Formula	System	Functional	Minimum Ti–Ti distance within the cluster [Å]	d_min(Ru_surf) [Å]	Cluster charge by Bader (QTAIM) partitioning [e]	net Hirshfeld spin moment of the cluster [Bohr magnetons]	Cluster–substrate binding energy excluding the relaxation of the detached cluster (positive = bound) [eV]
clean RuAl(110) surface with an adsorbed Ti_6 cluster	lowest flat-lying form	DFT (PBEsol)	2.57	2.15	3.71	2.0	26.09